Computed values

At the r2SCAN+rVV10 level, an isolated Mo adatom on a pseudomorphic Rh monolayer on Cu(111) (remark: this method missed its lab check on metal adatoms; the program warned about an electronic state; the slab's magnetism may be an artefact; the added element's arrangement is assumed) shows an adsorption energy from the free atom (negative if bound) of -4.071 eV.